First-principles data

Compound; Symmetry; Functional; Computed bandgap [eV]
monoclinic Ga3PAs2; Cc; GW (G₀W₀@PBE); 1.75